According to r²SCAN, NiPt6Si2 [C2/m] has a perceptual lightness L* of 82, a CIE a* of 1, a CIE 1976 b* coordinate of 6 and a chroma C* of 6.